* clean (10-10) surface of InN, reaction Al(CH3)3(g) → Al(CH3)2* + CH3* (dissociative adsorption; Al(CH3)2 goes to the N atom and CH3 to the In atom) at two top atoms that face each other across a trough (bare In and bare N), 1.61 nm² surface cell: RPBE//r2SCAN+rVV10 (remark: r2SCAN+rVV10 missed its lab check on barriers) activation energy with respect to the adsorbed reactant -0.05 eV, energy of the transition state above the separated reactants -1.13 eV, backward reaction barrier 0.06 eV, Ea,overall (largest energy increase from any state to a later one) 0.00 eV
* gaseous WO2(OH), name: hydroxodioxotungsten: binary-encounter-Bethe (BEB) theory on G0W0 levels//ωB97X-D3(BJ) (remark: not checked against measurements) total cross section for ionization by electron impact at 70 eV 9.55 Å², total cross section for ionization by electron impact at 100 eV 9.69 Å², total cross section for ionization by electron impact at 200 eV 8.24 Å², total cross section for ionization by electron impact at 500 eV 5.12 Å², total cross section for ionization by electron impact at 1000 eV 3.18 Å²
* Si_1 on Rh(111): transition-state theory on RPBE with PBEsol's prefactor (remark: the same calculation in r2SCAN+rVV10 missed its lab check on barriers) surface-diffusion hop rate per path, lowest-barrier direction, 25 °C 3.9e+07 s⁻¹, surface-diffusion hop rate per path, lowest-barrier direction, 100 °C 4.2e+08 s⁻¹, surface-diffusion hop rate per path, lowest-barrier direction, 250 °C 6.2e+09 s⁻¹, surface-diffusion hop rate per path, lowest-barrier direction, 400 °C 2.8e+10 s⁻¹
* reactant complex of the gas-phase reaction MoCp2 + SiH3NHSiH3 → MoH(N(SiH3)2)Cp2, triplet; second reactant: a molecular model of an imide bridge; surface modeled: silicon nitride: r2SCAN-D4//ωB97X-D3(BJ) (remark: not checked against measurements) enthalpy minus the summed enthalpies of the isolated reactants, all at 298 K -26.2 kJ/mol
* hafnon (hafnium silicate), N_O-V_O complex, ground-state configuration along the migration path: GGA-PBEsol (remark: a rival form or path lies close; not checked against measurements) min eig(Pij), elastic dipole tensor, q = -1, EF − E_VBM = 0 (positive for expansion) -3.7 eV, median eigenvalue of Pij for q = -1 and EF = Ev (positive = lattice expansion) -0.3 eV, maximum eigenvalue of the elastic dipole tensor Pij for q = -1 and EF = E_VBM (positive = expansive) -0.2 eV
* amorphous InGaZnO4 (cooled at 270 K/ps), In atom (with a share of the trapped electrons; neighbours O at 2.14, 2.20, 2.23 and 2.23 Å; nearest metal Zn at 2.58 Å; 1.97 Å from the defect) at an O vacancy with one H 3.0 Å away (charge -1; as H on metal; the missing O was bonded to 1 In, 1 Ga and 1 Zn; the metals nearest to the vacant site are Zn at 1.6 Å, In at 2.0 Å, Ga at 2.5 Å, Zn at 3.1 Å and Zn at 3.5 Å): r2SCAN meta-GGA (remark: such values missed their lab check, which had only other elements; a learned potential made the glass; it may ionize in a larger cell; metals trap two of the electrons, and in HSE06 such forms are almost never as stable as charge +1; includes a lasting rearrangement of the glass) C_Q (e²qQ/h) of ¹¹⁵In 365 MHz, asymmetry parameter of the nuclear quadrupole interaction 0.61
* gas-phase ligand exchange Rh(acac)(cod) + BCl3 → Rh(cod)Cl + BCl2OC(CH3)(CHC(CH3)(O)), acac: acetylacetonate, cod: 1,5-cyclooctadiene: ωB97M-V//ωB97X-D3(BJ) (remark: not checked against measurements) heat of reaction ΔH at 298 K -45.0 kJ/mol, Gibbs free energy of the products relative to the reactants at 100 °C and 1 bar -52.0 kJ/mol, Gibbs free energy of the products relative to the reactants at 200 °C and 1 bar -54.0 kJ/mol, Gibbs free energy of the products relative to the reactants at 300 °C and 1 bar -56.1 kJ/mol, Gibbs free energy of the products relative to the reactants at 400 °C and 1 bar -58.1 kJ/mol
* GaN (gallium nitride), Fe_Ga-Li_Ga complex, charge +1, spin 3, about Cs symmetry, nucleus: N with 3 Ga at 1.95 to 1.96 Å and 1 Li at 2.20 Å, 3.85 Å from the atom with the most spin, mean of 2 alike: DD-PBE0 on HSE06 geometries (remark: may be spin-contaminated) isotropic hyperfine parameter A_iso of ¹⁴N 3.62 MHz, ¹⁴N anisotropic hyperfine constant b (A∥ = a + 2b) 5.59 MHz, quadrupolar coupling constant CQ for nitrogen-14 4.02 MHz, Voronoi spin population of the atom 0.717 electrons
* H elimination from adsorbed COH to adsorbed CO on Si-terminated ZrSi2(021) (lattice axes c < a < b): r2SCAN+rVV10//rev-vdW-DF2 (remark: not checked against measurements) ΔE_rxn (species adsorbed separately) -0.81 eV
* Be-substituted rocksalt SrO (4 Be_Sr per 16-f.u. cell), one SQS realization, zero-stress geometry, s.g. P1, a ≤ b ≤ c in pseudocubic notation: GGA-PBEsol (remark: the same calculation in r2SCAN+rVV10 missed its lab check) soft-mode frequency (E ∥ a) 236 cm-1, frequency of the soft mode polarized along b 236 cm-1, soft TO mode frequency for E ∥ c 169 cm-1, soft-mode share of the a-axis lattice permittivity 0.09, relative contribution of the soft mode to the lattice dielectric constant along b 0.08, ratio of the soft-mode dielectric strength to the ionic permittivity along c 0.11
* Cu2O (Pn-3m), N migration by the interstitial mechanism, path: the lowest for long-range travel, charge +1: DD-r2SCAN (remark: a rival form or path lies close; the supercell may bias an open shell's anisotropy; not checked against measurements) ΔP_min, lowest principal value of the transition-state elastic dipole tensor less the orientational average of the ground-state one (P > 0 for expansion) -6.7 eV, intermediate principal value of the saddle-point elastic dipole tensor relative to the orientation-averaged ground state (positive = expansive) -4.8 eV, highest principal value of the activation elastic dipole tensor (saddle point minus orientation-averaged ground state, positive for expansion) 0.2 eV
* the gas-phase dissociative electron attachment e⁻ + SbH(tBu)2 → Sb(tBu)2 + H⁻: r2SCAN-D4//ωB97X-D3(BJ) (remark: not checked against measurements) reaction threshold energy from thermochemistry at 0 K 2.08 eV